DFT results

When an In atom (with a share of the trapped electrons; neighbours O at 2.19, 2.23, 2.35 and 2.36 Å; nearest metal Zn at 2.69 Å; 3.23 Å from the defect) at interstitial H (charge -1; as a hydroxyl; nearest metals Ga at 2.5 Å, In at 2.6 Å, Zn at 2.8 Å, Zn at 2.9 Å and In at 3.1 Å) in amorphous-phase InGaZnO4 is calculated with LAK on r2SCAN geometries (remark: such values missed their lab check, which had only other elements; a learned potential made the glass; it may ionize in a larger cell; metals trap two of the electrons, and in HSE06 such forms are almost never as stable as charge +1; the sign means little, as η is near 1), the quadrupole coupling C_Q of ¹¹⁵In is -248 MHz and the field-gradient asymmetry η is 0.94.